Computed values

| Compound | Space group | System | Functional | Result |
|---|---|---|---|---|
| Al5Ga2N8Sc | P-42m | - | PET-MAD-S 1.6 (machine-learned potential) | lowest ω_opt(Γ) (< 0 if imaginary) 172.1 cm^-1 |
| Fe2Mn | P-3m1 | (0001) in-plane biaxial strain of -4.5% | PET-OMat-S (machine-learned potential) | lowest ω_opt(Γ) (< 0 if imaginary) 153.9 cm^-1 |
| AgCu2Sn | Pmm2 | -0.75% axial strain in the [001] direction | PET-OMat-S (machine-learned potential) | atomic volume 16.2 Å3/atom |
| YTi2NbO8 | I-4 | - | MACE-MPA-0 (machine-learned potential) | atomic volume 11.4 Å3/atom |